Calculated properties

r²SCAN predicts that Cd1 Co1 O2 (#160) (remark: not the ground state) has a highest spin moment of any atom of 2.643 μ_B. PET-OMat-S (machine-learned potential) gives B2 C1 Ge1 Hg1 (#31) (remark: without LO-TO splitting) a maximum zone-center phonon frequency (no LO-TO splitting) of 990 cm^-1.